Formula & Symmetry & Case & Functional & Mean transverse normal strain [%] \\
\hline
tetragonal ScIrSi3 & No. 107 & +3% strain applied along the [110] axis & PBEsol & -1.011 \\
trigonal Ga2CO & No. 156 & -1.5% strain applied along the [11-20] axis & PBEsol & 0.488 \\
Sr3Ti2SnO9 & P4/mmm & -0.8% uniaxial strain along [001] & PBEsol & 0.184 \\
tetragonal dimanganese antimonide & No. 129 & -1.5% strain applied along the [001] axis & PBE & 0.510 \\
trigonal Hf6CN5 & No. 164 & +1% strain applied along the [1-100] axis & r²SCAN & -0.261 \\
CoAg2Al3 & P3m1 & -3% uniaxial strain along [1-100] & PBE & 1.147 \\
hexagonal La2AgCuSi2 & No. 187 & +1.6% strain applied along the [0001] axis & PBEsol & -0.385 \\
trigonal TlGaPAs & No. 156 & -2% strain applied along the [0001] axis & PBEsol & 0.487 \\